Computed values

Compound  Case  Functional  Remark  Quadrupole coupling C_Q of ¹⁷O [MHz]
amorphous InGaZnO4 with a low mass density of 5.53 g cm⁻³  O atom (bonded to 1 In, 1 Ga and 1 Zn; 2.56 Å from the defect) at an O vacancy holding two H (charge 0; as two H on metals; the missing O was bonded to 2 In, 1 Ga and 1 Zn; nearest metals Ga at 1.7 Å, Zn at 2.1 Å, In at 2.5 Å, In at 2.8 Å and Ga at 2.9 Å)  LAK on r2SCAN geometries  such values missed their lab check; a learned potential made the glass  5.63